DFT results

Within MACE-MPA-0 (machine-learned potential), SrCdCu4O6 in #25 (remark: doubtful: the cell and its end members may not have kept one structure) is found to have an excess enthalpy over a mechanical mixture of Pmmn SrCu2O3 and Pmmn CdCu2O3 of 2.784 meV atom⁻¹.